r2SCAN gives Pd6Ge2S (P-62m, No. 189) a mean interband ε2 from 800 to 2500 nm of 38.
r2SCAN gives Pt12Ga3Sb (P4/mmm) a mean interband ε2 from 800 to 2500 nm of 24.
r2SCAN predicts that ZrTa2Pd9 (I4/mmm, No. 139) has a mean interband ε2 from 800 to 2500 nm of 13.
r²SCAN+rVV10 gives AuRhTe4 (P2/m) a mean interband ε2 from 800 to 2500 nm of 23.
r2SCAN predicts that RhPt3Cu2 (P4/mmm, No. 123) has a mean interband ε2 from 800 to 2500 nm of 62.
r2SCAN predicts that Ca3Cu4Sn4 (Immm, No. 71) has a mean interband ε2 from 800 to 2500 nm of 27.
r2SCAN gives Ca3CuGe3 (C2/m, No. 12) a mean interband ε2 from 800 to 2500 nm of 9.8.
r2SCAN gives Hf6N (P-31m, No. 162) a mean interband ε2 from 800 to 2500 nm of 36.
r2SCAN gives Cu3Ti4O12 (Im-3) a mean interband ε2 from 800 to 2500 nm of 1.0.
r2SCAN predicts that MgPt3Ga3 (R-3) has a mean interband ε2 from 800 to 2500 nm of 34.
r2SCAN predicts that ErOsB2 (Pnma, No. 62) has a mean interband ε2 from 800 to 2500 nm of 24.
r2SCAN predicts that SrPd11Si (C2/m) has a mean interband ε2 from 800 to 2500 nm of 45.
r2SCAN gives TiRhZn2 (P21/m, No. 11) a mean interband ε2 from 800 to 2500 nm of 42.
r2SCAN gives Nb4SiBi2 (I4/mcm, No. 140) a mean interband ε2 from 800 to 2500 nm of 28.
r2SCAN gives Sr2Pt4AgZn3 (P-4m2, No. 115) a mean interband ε2 from 800 to 2500 nm of 37.
r²SCAN+rVV10 gives Ca2SnP (Cmcm, No. 63) a mean interband ε2 from 800 to 2500 nm of 10.
r2SCAN gives ordered NiIn0.5Al0.5 (P63/mmc, No. 194) a mean interband ε2 from 800 to 2500 nm of 14.
r2SCAN predicts that MgRhPt3 (Cmcm, No. 63) has a mean interband ε2 from 800 to 2500 nm of 63.
r2SCAN predicts that La3Ni8Al (R3m, No. 160) has a mean interband ε2 from 800 to 2500 nm of 43.
r2SCAN predicts that Ta5Tc3 (P4/mmm) has a mean interband ε2 from 800 to 2500 nm of 19.
r2SCAN gives Hf2Ru3Ga2 (C2/m, No. 12) a mean interband ε2 from 800 to 2500 nm of 21.
r2SCAN gives PtAu6Zn10 (P-31m) a mean interband ε2 from 800 to 2500 nm of 56.
r2SCAN predicts that BaNiSi (Pnma) has a mean interband ε2 from 800 to 2500 nm of 30.
r2SCAN gives NaAuGe (Imm2) a mean interband ε2 from 800 to 2500 nm of 14.